At the r2SCAN+rVV10 level, the reaction O-H* + Si2Cl6 → O-Si(SiCl3)Cl2* + HCl (first ligand exchange; SiCl3 = trichlorosilyl) on TiN(111) terminated by a full O layer occupying the next N lattice sites, with one O in three bearing H (in-plane supercell area 0.93 nm²) shows a Si-O internuclear distance across the new bond in the optimized product structure of 1.65 angstrom. At the r2SCAN+rVV10 level, a top Pb atom (originally bonded to 7 F) carrying 2 HCOO (the surface has 2 F fewer) on β-PbF2(111) (1.35 nm² cell) shows a net Bader charge on the Pb atom of 1.58 e, a Q_Bader(ligands, total) of -1.63 e, an outward displacement Δz of the lead atom of -0.16 angstrom, a shortest bond length between the Pb atom and the surface of 2.35 angstrom and a number of remaining Pb–surface bonds of 4. At the HSE06 on r2SCAN geometries level, an O atom (bonded to 2 Ga and 1 Zn at 1.81 to 1.89 Å) in amorphous gallium-zinc oxide (1:2 Ga:Zn) (sample 7, generated by quenching, no defect introduced) (remark: such values missed their lab check; a learned potential made the glass) shows a ¹⁷O QCC (C_Q) of 5.31 MHz. According to HISS, the Be–Mg complex (Be_Ga–Mg_Ga) in gallium(III) nitride (GaN) (spin-polarized, total moment 1 μB at charge state +1 and 0 μB at charge state 0) (remark: one charge is never the lowest (negative U); the spin is unsure; such values missed their lab check) has an E_em for electron capture at q = +1 (vertical, if radiative) of 1.94 eV and a vertical photoionization energy for hole emission from charge state +1 of 2.12 eV. At the r2SCAN molecular dynamics level, the recoil ejection of SiH2 from the surface of Si(110):H (one H per top Si atom) plus 1.6 nm⁻² of extra H (single 6.839 eV recoil event, entire SiH2 fragment knocked perpendicularly away from the surface, initially held by 2 Si–Si bonds with its Si atom 1.30 Å lower than the highest atom, lateral cell area 1.25 nm², 0 K) shows a magnetic moment summed over the atomic spheres of the SiH2 at 8.22 fs of 0.00 Bohr magnetons, a magnetic moment summed over the atomic spheres of the SiH2 at 17.37 fs of 0.00 Bohr magnetons, a magnetic moment summed over the atomic spheres of the SiH2 at 28.11 fs of 0.00 Bohr magnetons, a magnetic moment summed over the atomic spheres of the SiH2 at 42.12 fs of 0.00 Bohr magnetons and a magnetic moment summed over the atomic spheres of the SiH2 at 65.56 fs of 0.00 Bohr magnetons. According to r2SCAN meta-GGA, a free-standing 0.98 nm thick (0001) film of Ta2N [P-3m1] (6 atomic layers, both faces Ta-terminated and cut 1.26 Å above the next N layer) (remark: this method missed its lab check on elements' work functions) has a workfunction ϕ of 4.94 eV. According to HSE06//r2SCAN+rVV10, the reaction HCl(g) → HCl(surface, split or whole) on 3.7 HCl/nm² adsorbed on hydroxylated monoclinic ZrO2(001) with an initial bridging-OH coverage of 7.5 nm⁻² (1.07 nm² slab cell) (remark: not checked against measurements) has an average ΔE of reaction over the coverage range from zero to the present coverage of -1.18 eV and a mean reaction energy between 1.9 nm⁻² and this coverage of -1.08 eV. At the HSE06 on r2SCAN geometries level, an In atom (bonded to 6 O; 3.48 Å from the defect) at an O vacancy holding one H (charge +1; as H on metal; the missing O was bonded to 2 In and 2 Zn; nearest metals Zn at 1.9 Å, In at 2.1 Å, Zn at 2.6 Å, In at 3.0 Å and In at 3.6 Å) in amorphous indium-zinc oxide (1:1 In:Zn) (remark: such values missed their lab check, which had only other elements; a learned potential made the glass; the sign means little, as η is near 1) shows a ¹¹⁵In nuclear quadrupole coupling constant (C_Q) of -120 MHz. According to binary-encounter-Bethe (BEB) theory on G0W0 levels//ωB97X-D3(BJ), gaseous PdI (name: palladium monoiodide) (remark: not checked against measurements) has a total EI cross section (70 eV) of 12.4 Å², a total EI cross section (100 eV) of 11.8 Å², a total EI cross section (200 eV) of 9.15 Å², a total EI cross section (500 eV) of 5.35 Å² and a total EI cross section (1000 eV) of 3.24 Å². At the r2SCAN meta-GGA level, the recoil ejection of S from the surface of initially bare Cu(111), then modified (added S: 4.6 per nm²) (kick along the outward normal to the S atom, which has 3 S-Cu bonds to the surface and is outermost, 0.66 nm² cell at 0 K) (remark: this method missed its lab check on differences between elements' cohesive energies) shows an unrelaxed removal energy of neutral S (all atoms fixed) of 4.54 eV. According to HSE06 hybrid DFT, O-site vacancy in 5:1 In:Sc amorphous oxide (cation atomic ratio) (10 sites able to capture electrons sampled, E_F − E_CBM = 0) (remark: a learned potential made the glass; not checked against measurements) has a sites stable in the +2 charge state, as a share of all sites of 80 % and a sites stable in the 0 charge state, as a share of all sites of 20 %. At the r2SCAN meta-GGA level, Rh at the Σ7 (321)[-111] symmetric tilt grain boundary in bcc Mo (solute on the Mo site 1.8 Å away from the interface plane, boundary area of 0.93 nm² per solute atom) (remark: this method missed its lab check) shows an energy of the segregated solute minus that of the solute on a substitutional site in bulk Mo of -0.89 eV. At the r2SCAN on HSE06 geometries level, the C–O complex (C_N–O_N) in aluminum nitride (AlN) (charge state +1, total spin 1/2, approximate point group C1) shows a total spin-up minus spin-down population of the Al atoms of 0.13 electrons, a total spin-up minus spin-down population of the C atoms of 0.59 electrons, a total spin-up minus spin-down population of the N atoms of 0.28 electrons and a total spin-up minus spin-down population of the O atoms of 0.00 electrons. According to HSE06 ΔSCF on r2SCAN+rVV10 geometries, a surface Al atom (bonded to 3 O, and to 2 O of the adsorbate; 0.5 Å below the adsorbate-free surface's top heavy atom) beside reacted acetylacetone (enol) (split into C5H7O2 (on Al) and H (on O)) on clean surface of Al2O3 in the amorphous phase (coverage 0.90 × 10¹⁴ cm⁻²) (remark: one small patch, and a learned potential made the glass; its calibration, in a metal, may not carry over; other products may be lower) has an Al 2p3/2 core-level binding energy (CLBE, from the surface's pre-adsorption vacuum level, aligned to one measured peak) of 79.95 eV. According to rev-vdW-DF2, CH3CH2CHC adsorbed on Al-terminated Ni2Al3(10-11) has a d(C_ads–Al_surf), shortest of 2.01 angstrom and a d_max(C-C) within the adsorbate of 1.53 angstrom. At the harmonic transition-state theory on RPBE//rev-vdW-DF2 level, the reaction SiH2Cl2* → SiH2Cl* + Cl* on Ni/Si-terminated NiSi(111) precovered with 1.9 (EtCp) per nm² (1.54 nm² cell) (remark: any barrier to entering the layer is left out; only an estimate, as no saddle converged) shows a log10 of the probability of reaction per impinging gas molecule at 300 °C, provided the layer does not block it of -8.5. According to r2SCAN meta-GGA, an O atom (bonded to 4 Zn; 2.65 Å from the defect) at an O vacancy with one H 3.9 Å away (charge -1; as H on metal; the missing O was bonded to 1 In and 3 Zn; the metals nearest to the vacant site are Zn at 1.5 Å, Zn at 1.7 Å, Zn at 1.8 Å, Zn at 2.6 Å and Zn at 2.9 Å) in amorphous In-Zn oxide (In:Zn = 1:3) (remark: such values missed their lab check; a learned potential made the glass; metals trap two of the electrons, and in HSE06 such forms are almost never as stable as charge +1) has a ¹⁷O QCC (C_Q) of 4.06 MHz and an electric-field-gradient (EFG) asymmetry η of 0.41. At the optB86b-vdW on r2SCAN geometries level, Ti solute in osmium (Os) [P6_3/mmc, #194] (remark: the same calculation in r2SCAN missed its lab check on differences between solutes) shows an equilibrium activation enthalpy of vacancy-assisted diffusion, with its most stable site as the zero of energy of 6.32 eV. At the rev-vdW-DF2 level, an ordered monolayer of the phosphonic acid C4H11O3P (R-PO(OH)2 → RPO3H* + H*, R = butyl, H* on a surface anion) on bare tetragonal SrTiO3(001), TiO2-ended (remark: this kind of calculation missed its lab check; at one density or more, a proton has passed between the heads, so the equation gives their average form) shows a packing density with the lowest energy per molecule among 2.2, 3.3 and 4.95 of 3.30 molecules/nm². According to r2SCAN with a full core hole, an O atom (neighbours Ga at 1.84 Å (which has 4 O), Zn at 1.99 Å (4 O), In at 2.11 Å (6 O); 2.58 Å from the defect) at an O vacancy (charge 0; the missing O was bonded to 2 Ga and 1 Zn; nearest metals Ga at 1.5 Å, Ga at 1.6 Å, Zn at 2.2 Å, Zn at 3.6 Å and Zn at 3.6 Å) in a-InGaZnO (In:Ga:Zn = 1:4:1) (spectrum broadened by 1 eV, photon energies calibrated using the experimental ZnO peak) (remark: not checked against measurements; a learned potential made the glass) has an absolute height of the 1st of 4 peaks in the oxygen K-edge absorption spectrum of 1.12 Mb, an oxygen K-edge photoabsorption cross section at peak 2 of 4 of 0.89 Mb, an oxygen K-edge X-ray absorption cross section at peak 3 of 4 of 0.54 Mb and a cross section at the 4th of 4 maxima in the O K-edge XANES of 0.42 Mb. At the HISS level, the C–vacancy complex (C_As–V_Ga) in gallium(III) arsenide (GaAs) (N↑ − N↓ equivalent to 1 μB at q = -1 and 2 μB at q = -2, higher-lying local minimum at q = -1) (remark: may be a broken-symmetry spin state; the pair isn't bound at some charges; this method missed its lab check) shows a (-/2-) thermodynamic transition level above the valence band edge of 0.56 eV and a (-/2-) thermodynamic transition level below the conduction band edge of 1.16 eV. According to RPBE, Al at the coincidence interface of Ru(0001) with N-terminated wurtzite AlN(000-1) (one solute atom per 0.76 nm², matched at 4:3 surface cells, rotated by 30°, AlN strained by 0.5% and 0.5%) (remark: not checked against measurements; an idealized interface, with no sites tried inside the AlN) has a segregation energy at the most stable site, relative to a substitutional site in bulk Ru (negative = favorable segregation) of -0.62 eV. According to HSE06-D3(BJ)//r2SCAN+rVV10, the reaction Hf* + en(g) → Hf(en)* (en = ethylenediamine) at a top Hf atom (originally bonded to 6 F) on HfF4(100) (1.52 nm² slab cell) (remark: not checked against measurements) has a reaction energy of the ligand's uptake of -2.79 eV. At the HSE06 hybrid DFT level, C on Si's site next to F on C's site in 4H-SiC [P63mc] (4H polytype, charge +2, spin 1/2, on the hexagonal site of Si and the quasi-cubic site of C, about Cs symmetry, nucleus: C with 3 C at 1.56 to 1.57 Å, part of the defect and with the most spin) shows a smallest-magnitude principal value of the ¹³C hyperfine tensor of 43.4 MHz, an intermediate-magnitude principal value of the ¹³C hyperfine tensor of 43.5 MHz, a largest-magnitude principal value of the ¹³C hyperfine tensor of 218 MHz and a core spin-polarisation contribution to the ¹³C Fermi contact term of -70.2 MHz. According to PBEsol on HSE06 geometries, the Li–Mg complex (Li_Zn–Mg_Zn) in zinc(II) oxide (ZnO) (charge 0, spin 1/2, about Cs symmetry, nucleus: O with 1 Li at 1.88 Å and 3 Zn at 1.94 to 1.95 Å, 3.41 Å from the atom with the most spin, mean of 2 alike) (remark: another electronic state than HSE06's) has an isotropic part of the ¹⁷O hyperfine tensor of -1.17 MHz, an anisotropic part b of the ¹⁷O hyperfine interaction (A∥ = a_iso + 2b) of -3.88 MHz, a ¹⁷O nuclear quadrupole coupling e²Qq/h of 2.95 MHz and a spin density integrated over the atom's Voronoi cell of 0.023 electrons. At the r2SCAN+rVV10 level, the reaction Si-Si + HCl → Si-Cl + H-Si of one molecule with one Si-Si bond in hydrogenated amorphous silicon, with 10% H (modelled as H12Si108) (at one 2.43 Å bond picked for a low product, with the attacked Si bonded to 4 Si, and the leaving Si to 4 Si at angles of 62°, 91° and 119° to the bond, before the molecule comes) (remark: a learned potential made the glass) shows a Bader atomic charge Q of the attacked silicon centre of -0.12 e and a leaving Si Bader charge of -0.11 e. At the harmonic transition-state theory on rev-vdW-DF2 level, Ru(CH3CH(CH2)CH3)Cl(CO)3(ads) → Ru(CH3C(CH2)CH3)Cl(CO)3(ads) + H(ads) on RuAl(110) (Al/Ru-terminated) (remark: this method missed its lab check on barriers; a ligand is bound by another atom than usual) shows a log10 of the forward rate constant in s⁻¹ at 200 °C of 1.7, a log10 of the forward rate constant in s⁻¹ at 300 °C of 3.6, a log10 of the forward rate constant in s⁻¹ at 400 °C of 5.0 and a log10 of the reverse reaction rate per site in s⁻¹ at unit coverages and 300 °C of -2.2. At the HSE06 ΔSCF level, an O atom (bonded to 4 Hf at 2.03 to 2.69 Å; 4.5 Å from the defect's centre; 5.3 Å into the amorphous HfO2 from the interface) at interstitial H (charge -1; 2.9 Å into the amorphous HfO2 from the interface) in a stack of amorphous HfO2 on amorphous SiO2 (remark: atoms' shifts narrowly missed their lab check; one small model of the interface; includes a wider rearrangement of the stack) shows an O 1s BE shift (reference: mean peak position inside the amorphous HfO2, defect absent) of -0.77 eV. According to LAK on r2SCAN geometries, Si3Ge:Bi (P-4m2, [Bi] = 1.9×10²⁰ cm⁻³, 0.521% of Si sites) (ordered alloy, periodic neutral dopants, site beside 2 Si and 2 Ge, undoped r2SCAN lattice, site symmetry mm2, no SOC) (remark: the same calculation in HSE06 missed its lab check; another form is close in energy, and other methods may prefer it) has a calculated ΔE_g on doping (host-like band edges) of -0.011 eV. According to G0W0@r2SCAN + r2SCAN relaxation energies, F at the Se position (F_Se) in ordered Mg0.25Zn0.75Se [P-43m, #215] (atomically ordered alloy) (remark: the host's gap may be too narrow; not converged with the cell's size; not checked against measurements) has a (+/-) thermodynamic transition level above the valence band edge of 2.54 eV. According to r2SCAN+rVV10, HfO2 (polar orthorhombic Pca2₁) doped with La on 6.25% of the cation sublattice and charge-balanced by vacancies on 1.56% of O sites ((111) film with ε_xx = ε_yy = -2% in the film plane, one Hf30La2O63 SQS supercell, homogeneous reversal via space group Pbcm, O atoms traversing the cation planes) (remark: this method missed its lab check; real films switch at far lower fields) has an intrinsic coercive field for forward switching, from the steepest slope of the energy path of 16.0 MV/cm and a homogeneous-switching coercive field from the path's steepest slope, backward of 16.2 MV/cm. According to ωB97M-V/C-PCM//B3LYP-D4, the reaction of Si(OH)3–NHSi(CH3)3 (model compound for SiCN) with HF and the H3O⁺ ion that cleaves the Si–N linkage in water (extra explicit H2O: 3, etchant: 1 mol/L, preassociated, mechanism: associative) (remark: this method missed its lab check; ωB97M-V's Si-N barriers are far below those from measured etch rates) has a free energy of activation ΔG_act (25 °C, max. rise from reactants or any prior minimum) of 29.2 kJ/mol and a log10 of the per-bond transition state theory rate in s⁻¹ at 25 °C with 1 M preformed etchant complex of 7.7.